Simulation summary

crystal; case; functional; remark; average ICOHP of the S-Al bonds for added S coordinated to 2 Al [eV]; mean ICOBI per S–Al bond, added S with 2 Al neighbours
initially bare α-Al2O3(1-102), after replacing 1.6 O per nm² by S; 1.22 nm² supercell; r2SCAN+rVV10; from a provisional projection; -5.97; 0.77